ZrHfNbN3 [P3m1, trigonal], biaxially strained by -1.5% in the (0001) plane by rev-vdW-DF2 → density of states N(E) averaged over approximately EF ± 0.2 eV 0.344 states/eV per atom, E_strained − E_unstrained 7.517 meV per atom, average in-plane stress (σxx + σyy)/2 (tensile > 0) -6.872 GPa
HfZrTiTe6 [P312, trigonal] by HSE06+D3(BJ) → density of states N(E) averaged over approximately EF ± 0.2 eV 0.245 states/eV per atom, Voigt–Reuss–Hill shear modulus 30.84 GPa, isotropic Young's modulus in the Voigt–Reuss–Hill (VRH) scheme 72.79 GPa, C11 87.19 GPa, C12 14.77 GPa, C13 16.96 GPa
CdSnS2 [P4/mmm, tetragonal], lattice parameters set to CdPbS2 values by DFT-r2SCAN → density of states N(E) averaged over approximately EF ± 0.2 eV 0.154 states/eV per atom, avg. Fermi velocity vF 6.738 10⁵ m/s
Cu2SnTe3 [Imm2], +1.6% biaxial strain in the (001) plane, other dimensions held by DFT-PBEsol → density of states N(E) averaged over approximately EF ± 0.2 eV 0.168 states/eV per atom, E_strained − E_unstrained 5.112 meV per atom, average in-plane stress (σxx + σyy)/2 (tensile > 0) 1.749 GPa